{"compound": "BaCaAu2Zn2", "space_group": "P-3m1", "method": "r2SCAN", "ΔEf [eV atom⁻¹]": -0.62}
{"compound": "MgGa6", "space_group": "P4/nbm, tetragonal", "method": "r2SCAN", "400–700 nm absorption cross section per volume of a sphere in water in the small-particle limit [μm²/μm³]": 5.4, "700–1350 nm absorption cross section per volume of a sphere in water in the small-particle limit [μm²/μm³]": 2.1}
{"compound": "La2CuPtO6", "space_group": "C2/m, monoclinic", "method": "r²SCAN+U", "⟨V_Bader⟩(La) [Å^3]": 17.9, "⟨V_Bader⟩(Cu) [Å^3]": 8.7, "⟨V_Bader⟩(Pt) [Å^3]": 12.3, "⟨V_Bader⟩(O) [Å^3]": 11.6}
{"compound": "Ca3Ac2UAs6", "space_group": "C2/m", "method": "r²SCAN+rVV10", "⟨V_Bader⟩(Ca) [Å^3]": 14.8, "⟨V_Bader⟩(Ac) [Å^3]": 25.8, "⟨V_Bader⟩(U) [Å^3]": 20.7, "⟨V_Bader⟩(As) [Å^3]": 36.8}
{"compound": "BaMn2Ti2O7", "space_group": "Imm2, orthorhombic", "method": "r²SCAN+U", "ΔEf [eV atom⁻¹]": -2.89}
{"compound": "Cs3Rb2TlCl6", "space_group": "C2/m", "method": "r²SCAN+rVV10", "linear pressure coefficient of Eg [meV/GPa]": -45.1, "theoretical hydrostatic deformation potential of the gap (dE_g/dlnV) [eV]": 0.82, "theoretical derivative of the smallest direct gap with respect to ln V [eV]": 0.57, "bulk modulus [GPa]": 18.2}
{"compound": "Ca3Mg2Zn", "space_group": "Cmcm, orthorhombic", "method": "r2SCAN", "partial DOS of Ca 3d states at EF per eV and Ca atom": 0.77, "partial DOS of Zn 3d states at EF per eV and Zn atom": 0.005}
{"compound": "TaNb", "space_group": "Cmmm, orthorhombic", "method": "r2SCAN", "absorptive part of the interband relative permittivity at 0.5 eV": 21, "absorptive part of the interband relative permittivity at 0.75 eV": 7.4, "absorptive part of the interband relative permittivity at 1 eV": 7.4, "absorptive part of the interband relative permittivity at 1.25 eV": 9.0, "absorptive part of the interband relative permittivity at 1.5 eV": 9.4, "absorptive part of the interband relative permittivity at 2 eV": 10}
{"compound": "SrAg3Sn", "space_group": "Cm, monoclinic", "method": "r2SCAN", "ΔEf [eV atom⁻¹]": -0.25}
{"compound": "ScZrAg4", "space_group": "P4/mmm, tetragonal", "method": "r2SCAN", "rigidity modulus [GPa]": 37.0, "elastic modulus [GPa]": 99.8, "Poisson's coefficient ν": 0.35, "density [g/cm³]": 8.40, "bulk modulus [GPa]": 110, "universal anisotropic index": 5.8}
{"compound": "Sc3TaO7", "space_group": "Cmcm, orthorhombic", "method": "r2SCAN", "CBM effective mass [mₑ]": 1.50}
{"compound": "CoV3O8", "space_group": "P1", "method": "r²SCAN+U", "volume [Å³ per atom]": 11.5}